Simulation summary

Q: What does DFT-LDA give for ordered InAs0.5Sb0.5 (R-3m)?
A: The mean atomic volume is 24.2 Å³/atom.

Q: What does r2SCANh give for LaYCu2Se4 (P-3m1)?
A: The computed smallest direct gap is 2.992 eV.

Q: What does TM give for Br3Cl3Cs2InNa (Fmm2)?
A: The heat of formation is -1.74 eV/atom.

Q: What does DFT-LDA give for CdHgS4Zn2 (R3m)?
A: The mean atomic volume is 21.5 Å³/atom.

Task: estimate the r²SCAN result for InMg3N (Pm-3m).
Answer: heat of formation -0.45 eV/atom

Task: estimate the HSE result for Ba2Zn3Ag (R-3m).
Answer: computed bandgap 0.00 eV

Q: What does GGA-PBEsol give for AlBi3In2 (Cm)?
A: The computed bandgap is 0.00 eV.

Q: What does HSE give for ZrIrCuZn (I-4m2)?
A: The lowest optical phonon frequency at Γ (imaginary shown as negative) is 121.6 cm⁻¹.

Task: estimate the HSE result for AgCl6IrRb2 (I4/m).
Answer: elastic tensor component C33 27.26 GPa, elastic tensor component C44 5.92 GPa, νH 0.395, polycrystalline longitudinal sound velocity 2.864 km s⁻¹, polycrystalline transverse sound velocity 1.193 km s⁻¹ and Debye temperature from elastic constants 135.1 K

Q: What does r²SCAN give for AgF6PbRb (P312)?
A: The density is 4.627 g/cc, the ⟨dNN⟩ is 2.206 angstrom, the unit cell dimension a is 6.123 angstrom, the unit-cell edge length c is 5.687 angstrom and the mean Rb-site bond distance (CN = 6) is 2.824 angstrom.

Q: What does MACE-MPA-0 (machine-learned potential) give for Ba2ZrTaO6 (P4/mmm)?
A: The heat of formation is -3.19 eV/atom.

Q: What does BEEF-vdW give for AuCs2I (P4/mmm) (remark: without LO-TO splitting)?
A: The highest phonon wavenumber at q = 0 (without LO–TO splitting) is 65 cm⁻¹.

Q: What does PET-OMat-S (machine-learned potential) give for AlTa8 (I4/mmm)?
A: The lowest optical phonon frequency at Γ (imaginary shown as negative) is 61.97 cm⁻¹.

Task: estimate the HSE result for Ga6InP7 (R3m) (+2% biaxial strain in the (0001) plane, other dimensions held).
Answer: lowest optical phonon frequency at Γ (imaginary shown as negative) 42.94 cm⁻¹

Q: What does GFN1-xTB (tight binding) give for In5P4Sb (I-4) (remark: without LO-TO splitting)?
A: The highest phonon wavenumber at q = 0 (without LO–TO splitting) is 345 cm⁻¹.

Q: What does HSEsol give for IrLaZn (P-6m2) (+2.4% uniaxial strain along [1-100]) (remark: without LO-TO splitting)?
A: The highest phonon wavenumber at q = 0 (without LO–TO splitting) is 230 cm⁻¹.